Computed values

WC run on H₄NF Ih, Si(N), sublattice concentration 1/6 finished: net spin moment of the cell = 1 μB, largest spin moment on one atom = 0.147 μB
SevenNet-l3i5 (machine-learned potential) run on Ga₂Al₂As₃P (Fmm2) finished: volume = 23 Å³ per atom
GFN1-xTB (tight binding) run on W, neutral V(W), 32-atom supercell, elemental reference states finished: formation energy = 1.0 eV [measured: W (bcc, Im-3m): vacancy formation energy 3.5 eV (monovacancy, positron annihilation)]
r²SCAN run on LuAl3 (P63/mmc), (0001) surface, 4.6 Å film (remark: doubtful) finished: density of states within about 0.2 eV of the Fermi level = 0.429 states/eV per atom
WC run on dhcp La (P6₃/mmc) finished: density of states within about 0.2 eV of the Fermi level = 1.667 states/eV per atom
GGA-PBE run on YbMg₂Bi₂ (P-3m1), neutral Oᵢ, -1.2% biaxial (0001) strain, 30-atom supercell, elemental reference states (remark: doubtful) finished: formation energy = -3.0 eV
GGA-PBEsol run on (001)-oriented fcc NiH surface, thickness t = 9.2 Å finished: theoretical band gap = 0.0 eV
CHGNet 0.3.0 (machine-learned potential) run on B1 CdO finished: longitudinal speed of sound in a polycrystal = 4.371 km/s, transverse speed of sound in a polycrystal = 2.082 km/s, elastic Debye temperature = 291.8 K [measured: Debye temperature 255 K (NaCl structure, diffraction, neutral-atom scattering factors, X-ray Debye-Waller factors)]
r²SCANh run on delafossite CuInO2 (R-3m), (11-20) surface, 9.9 Å film finished: theoretical band gap = 1.2 eV
GGA-PBE run on ZrNbCN (P3m1) (remark: doubtful: it includes the strain energy of another functional's geometry) finished: formation energy = -1.2 eV per atom
SevenNet-0 (machine-learned potential) run on (110)-oriented B2 RuTi surface (Pm-3m), thickness t = 4.4 Å finished: surface energy = 1.3 J/m²
r²SCAN+D3(BJ) run on Sb₄SeTe₅ (P2/m), freestanding sheet, 3-layer-thick film finished: theoretical band gap = 0.4 eV